DFT results

formula & symmetry & functional & remark & net moment [μB per atom] \\
\hline
niobium dioxide & Pbca, orthorhombic & r2SCAN & the magnetic order is undecided & 0.00 \\
MoRh8 & I4/mmm & r2SCAN & - & 0.00 \\
ε-nickel nitride & - & r2SCAN+rVV10 & - & 0.00 \\
Ti$_{5}$TaB$_{9}$ & Cmcm, orthorhombic & r2SCAN & - & 0.00 \\
Ag$_{2}$ScAlO$_{4}$ & P2/m, monoclinic & r2SCAN & - & 0.00 \\
BaCu$_{3}$PSe$_{5}$ & P6$_{3}$/mmc, hexagonal & r2SCAN & - & 0.02 \\
Ca$_{4}$N$_{2}$ClF & R$\bar{3}$m, rhombohedral & r2SCAN & - & 0.00 \\
VSn$_{2}$ & Fddd, orthorhombic & r2SCAN & - & 0.00 \\